Simulation summary

rhombohedral FeIrF$_{6}$ (space group #148); r2SCAN meta-GGA; V/N 12 Å³ per atom
orthorhombic Ca$_{5}$Te$_{3}$O$_{14}$ (space group #64); DD-r2SCANH with spin-orbit coupling; smallest vertical gap relative to the band gap E$_{g}$, both from DD-r2SCANH 0.12 eV
hexagonal ThOsBr (space group #194); r2SCAN+rVV10; calculated bandgap 0.0 eV
orthorhombic iron phosphate (space group #61); r2SCAN+U; magnetic moment 0.0 Bohr magnetons per atom
triclinic La$_{2}$FeVO$_{6}$ (space group #2); r2SCAN+U (remark: the magnetic order is undecided); maximum magnetic moment on an individual atom 3.43 μ_B; μ_0M_s 0.00 T; magnetic energy difference ΔE = E$_{other}$ − E$_{FM}$ (lowest-energy other order) -13 meV per magnetic atom
cubic ZrVF$_{6}$ (space group #225); r2SCAN meta-GGA; shear modulus G 36 GPa; E 94 GPa
CuMoF8 (space group P4212); r2SCAN+U; formation energy per atom -2.3 eV/atom
rhombohedral LiMn$_{2}$AsO$_{6}$ (space group #146), element: Li; PBEsol+U+V (each end's U and V by linear response); average voltage for full Li extraction (PBEsol+U+V) 4.49 V
tetragonal Ba$_{2}$CuMoO$_{6}$ (space group #139); HSE06 hybrid DFT; maximum magnetic moment on an individual atom 0.78 μ_B; μ_0M_s 0.00 T; magnetic energy difference ΔE = E$_{other}$ − E$_{FM}$ (lowest-energy other order) -2 meV per magnetic atom
TlHgSbTe3 (space group R-3m); HSE06 hybrid DFT; calculated bandgap 0.8 eV
trigonal Be$_{2}$Fe(PO$_{4}$)$_{2}$ (space group #147), element: Fe; r2SCAN+U+V; average linear-response Hubbard U (r2SCAN) 6.50 eV; mean extended Hubbard parameter V for metal–ligand pairs (r2SCAN, linear response) 0.99 eV
monoclinic Ag$_{2}$Fe$_{4}$Se$_{2}$S$_{5}$ (space group #5); r2SCAN meta-GGA; maximum magnetic moment on an individual atom 3.36 μ_B; μ_0M_s 0.00 T; magnetic energy difference ΔE = E$_{other}$ − E$_{FM}$ (lowest-energy other order) -506 meV per magnetic atom